Relaxed structures from a DFT study of the reaction Si-H* + Si3H8 → Si-SiH2(SiH3)* + SiH4 (ligand exchange on a hydrogen-ended surface) on Si(100)-(2×1), with one H on each dimer atom

They can include metastable forms, forms that only their symmetry keeps from distorting, and reference structures, such as a clean host or a free molecule. Many lattices were held, and may come from another functional. Learned potentials proposed many of the starting structures, and made any amorphous part.

A slab (28 H and 58 Si atoms), relaxed in r2SCAN+rVV10 with the first 32 atoms held:
86
Lattice="10.8715 0 0 0 10.8715 0 0 0 27.5" pbc="T T F"
H 0.806 0.806 6.006
H 6.239 0.804 6
H 1.912 1.912 6.006
H 7.35 1.914 6
H 3.524 3.524 6.006
H 8.957 3.522 6
H 4.63 4.63 6.006
H 10.068 4.632 6
H 0.804 6.239 6
H 6.242 6.242 6.006
H 7.348 7.348 6.006
H 1.914 7.35 6
H 3.522 8.957 6
H 8.959 8.959 6.006
H 4.632 10.068 6
H 10.066 10.066 6.006
Si 0 0 6.928
Si 5.436 0 6.928
Si 2.718 2.718 6.928
Si 8.154 2.718 6.928
Si 0 5.436 6.928
Si 5.436 5.436 6.928
Si 2.718 8.154 6.928
Si 8.154 8.154 6.928
Si 4.077 1.359 8.287
Si 9.513 1.359 8.287
Si 1.359 4.077 8.287
Si 6.795 4.077 8.287
Si 4.077 6.795 8.287
Si 9.513 6.795 8.287
Si 1.359 9.513 8.287
Si 6.795 9.513 8.287
Si 8.129 0.023 9.642
Si 5.458 2.694 9.641
Si 10.85 2.742 9.642
Si 8.177 5.414 9.642
Si 2.694 5.459 9.643
Si 0.023 8.13 9.641
Si 5.413 8.178 9.643
Si 2.744 10.847 9.641
Si 1.365 1.36 10.91
Si 4.076 4.075 10.914
Si 6.796 6.797 10.915
Si 9.51 9.511 10.911
Si 6.79 1.357 11.081
Si 9.513 4.079 11.081
Si 1.359 6.796 11.081
Si 4.077 9.513 11.084
Si 2.72 2.716 12.232
Si 5.436 5.434 12.224
Si 8.152 8.157 12.232
Si 0.004 10.869 12.214
Si 5.433 0 12.49
Si 8.151 2.716 12.475
Si 0 5.44 12.482
Si 2.716 8.155 12.483
Si 9.59 1.275 13.696
Si 3.995 1.434 13.734
Si 1.434 4.002 13.717
Si 6.717 4.15 13.714
Si 4.153 6.715 13.715
Si 9.435 6.874 13.723
Si 6.874 9.439 13.729
Si 1.275 9.593 13.717
Si 2.19 0.513 14.939
Si 0.492 2.215 14.926
Si 4.928 3.229 14.938
Si 3.224 4.929 14.937
Si 7.648 5.934 14.934
Si 5.946 7.635 14.932
Si 10.356 8.671 14.941
Si 8.657 10.382 14.955
H 2.531 0.136 16.342
H 0.113 2.591 16.32
H 5.314 2.866 16.335
H 2.849 5.309 16.331
H 8.02 5.553 16.329
H 5.567 7.984 16.331
H 10.741 8.299 16.334
H 5.064 10.812 16.388
Si 8.109 0.334 17.089
H 8.344 1.805 17.065
Si 5.868 10.823 17.637
H 9.003 10.624 18.127
H 5.701 9.517 18.321
H 5.352 1.025 18.524
